According to r2SCAN, an O-vacancy complex with 2 N in place of 2 neighboring O, near the interface between amorphous HfO₂ and the amorphous In₂O₃ beneath it (2.0 Å from interface 1 on the amorphous HfO₂ side) (remark: one site in one model; a metastable level in HSE06; the defect moves or rebonds away from this site; a nearby site is lower; a lower state of another sort isn't counted; includes a wider rearrangement of the stack; an unsure charge correction; the same calculation in HSE06 missed its lab check) has a transition level above valence band of amorphous In2O3 (+6/+5) of 0.96 eV.